DFT results

MACE-MPA-0 (machine-learned potential) predicts that ordered Sc0.5In0.5N [P4/mmm, No. 123] has a shear modulus (Hill average) of 115.4 GPa, a Young's modulus (Hill average) of 285.4 GPa, an elastic constant C11 of 362.9 GPa, an elastic constant C12 of 75.88 GPa, an elastic constant C13 of 110.8 GPa and an elastic constant C33 of 306.9 GPa.
SevenNet-l3i5 (machine-learned potential) predicts that ordered Mg0.125Cd0.125Zn0.75O [Cm, No. 8] has a shear modulus (Hill average) of 35.55 GPa, a Young's modulus (Hill average) of 97.18 GPa, a highest zone-centre vibration of the computed cell of 528.0 cm⁻¹, an energy of mixing from MgZn3O4 and CdZn3O4 in the Pm structure of 3.377 meV/atom, a Poisson's ratio (Hill average) of 0.367 and a longitudinal speed of sound in a polycrystal of 5.654 km/s.
PBE predicts that ordered SnSe1.25S0.75 [Cm, No. 8] has a shear modulus (Hill average) of 21.02 GPa, a Young's modulus (Hill average) of 52.07 GPa, a highest zone-centre vibration of the computed cell of 283.9 cm⁻¹, an energy of mixing from SnS2 and SnSe2 in the Fd-3m structure of 3.773 meV/atom, a Poisson's ratio (Hill average) of 0.239 and a longitudinal speed of sound in a polycrystal of 3.502 km/s.
PBE gives LiNaS [F-43m, No. 216] a shear modulus (Hill average) of 12.81 GPa, a Young's modulus (Hill average) of 34.09 GPa, an elastic constant C11 of 64.87 GPa, an elastic constant C12 of 18.03 GPa, an elastic constant C44 of 8.34 GPa and a Poisson's ratio (Hill average) of 0.331.